Simulation summary

Formula	Case	Theory	Remark	Longest I-Si bond length within the adsorbate [Å]	Si-H bond length within the adsorbate [Å]
SiH2I2 adsorbed on Si-terminated C54-TiSi2(111) precovered with 10.3 CH3 per nm²	1.36 nm² cell	rev-vdW-DF2	the surface itself rearranges; the layer rearranges into a lower form than its reference; the layer has a lower arrangement that the search missed; may include a further rebuilding of the surface	2.46	1.49